## monoclinic TiZrPtSe6 in No. 8
rev-vdW-DF2 results
heat of formation: -0.93 eV atom⁻¹

## rhombohedral NiIrGe2Si2 in No. 166
DFT-LDA results
remark: doubtful: it includes the strain energy of another functional's geometry
heat of formation: -0.31 eV atom⁻¹

## Na3AlF6 in I4/mmm
vdW-DF-cx results
heat of formation: -3.25 eV atom⁻¹
measured: Na3AlF6 (cryolite, P21/c): formation enthalpy -3284 kJ/mol (298 K)

## trigonal Al2Ti6O in No. 164
DFT-LDA results
remark: doubtful: it includes the strain energy of another functional's geometry
heat of formation: -0.94 eV atom⁻¹

## tetragonal InBaSiF in No. 129
PET-MAD-S 1.6 (machine-learned potential) results
heat of formation: -1.73 eV atom⁻¹

## tetragonal Sn2Al4FeSc2 in No. 139
MS-PBEl results
heat of formation: -0.44 eV atom⁻¹

## rhombohedral Sn5S2Se2Te in No. 160
DFT (PBEsol) results
heat of formation: -0.41 eV atom⁻¹

## Pb5C3Ge2 in P3m1
DFT (PBEsol) results
heat of formation: 1.14 eV atom⁻¹

## orthorhombic Al2Pu in No. 65
MS1 results
remark: doubtful: it includes the strain energy of another functional's geometry
heat of formation: -0.47 eV atom⁻¹
measured: Al2Pu (Fd-3m): formation enthalpy -141.9 kJ/mol

## tetragonal Bi3Mg4K in No. 123
PET-OMat-S (machine-learned potential) results
heat of formation: -0.31 eV atom⁻¹

## orthorhombic Mg2SSe in No. 59
MACE-MPA-0 (machine-learned potential) results
heat of formation: -1.33 eV atom⁻¹

## tetragonal Sn2Ru in No. 123
RPA@r²SCAN results
heat of formation: -0.16 eV atom⁻¹

## Ca3HfSnO7 in I4mm
MACE-MPA-0 (machine-learned potential) results
heat of formation: -2.86 eV atom⁻¹

## orthorhombic Pd6TiY in No. 25
HSE06 hybrid DFT results
remark: doubtful: it includes the strain energy of another functional's geometry
heat of formation: -0.83 eV atom⁻¹

## orthorhombic Al2MoTi3 in No. 65
r²SCAN+SOC results
heat of formation: -0.42 eV atom⁻¹

## orthorhombic Pd3CaGe in No. 74
r2SCAN meta-GGA results
heat of formation: -0.62 eV atom⁻¹

## monoclinic Ir3Se2Te4 in No. 12
r²SCAN+D3(BJ)-ATM+SOC results
remark: doubtful: it includes the strain energy of another functional's geometry
heat of formation: -0.37 eV atom⁻¹

## TiPt2Se5Te in Cm
BEEF-vdW results
remark: doubtful: it includes the strain energy of another functional's geometry
heat of formation: -0.50 eV atom⁻¹

## tetragonal Cd3Mg2SeTe4 in No. 107
r2SCAN meta-GGA results
heat of formation: -0.67 eV atom⁻¹

## L12 Rh3V
vdW-DF-C09 results
heat of formation: -0.40 eV atom⁻¹

## monoclinic WMnCa2O6 in No. 14
DFT (PBEsol) results
heat of formation: -2.56 eV atom⁻¹

## tetragonal AlGaPd2Sr in No. 119
OFR2 results
heat of formation: -0.69 eV atom⁻¹

## rhombohedral Cr2TaTiC4 in No. 166
PET-OMat-S (machine-learned potential) results
heat of formation: -0.28 eV atom⁻¹

## rhombohedral ZnYPTe in No. 166
rev-vdW-DF2 results
heat of formation: -0.89 eV atom⁻¹

## monoclinic HfRh10Ge5 in No. 6
PET-OMAD-S (machine-learned potential) results
heat of formation: -0.62 eV atom⁻¹

## Mn2Fe5Al in I4/mmm
DFT (PBEsol) results
heat of formation: -0.06 eV atom⁻¹

## Cd4Mg4Se7Te in Pmm2
r2SCAN meta-GGA results
remark: doubtful: it includes the strain energy of another functional's geometry
heat of formation: -1.06 eV atom⁻¹

## rhombohedral Cd5SSeTe3 in No. 160
r2SCAN meta-GGA results
heat of formation: -0.61 eV atom⁻¹

## tetragonal Ag2CaS4 in No. 88
DFT (PBEsol) results
heat of formation: -0.53 eV atom⁻¹

## rhombohedral C4Cl3CoO4Si in No. 146
rVV10 results
heat of formation: -0.97 eV atom⁻¹

## MgZrCuRh in P-42m
r²SCAN+rVV10 results
heat of formation: -0.40 eV atom⁻¹

## tetragonal Fe2Li2Sr3O5Se2 in No. 139
DFT (PBEsol) results
heat of formation: -1.92 eV atom⁻¹